Calculated properties

Task: estimate the r2SCAN+rVV10 result for the (1 0 0) facet of BH4P in No. 51.
Answer: ionization potential (IP) 6.34 eV

Task: estimate the r2SCAN+rVV10 result for the (5 0 -1) facet of ordered CdIn3SnAs0.5P4.5 in No. 5.
Answer: ionization potential (IP) 4.98 eV

Q: What does r2SCAN give for the (0001) facet of MgNi3O7 in No. 167 (without spin polarization)?
A: The ionization potential (IP) is 8.47 eV.

Task: estimate the r2SCAN result for the (0 1 0) facet of Ag2AsCd2GaSe6 in No. 8.
Answer: ionization potential (IP) 5.52 eV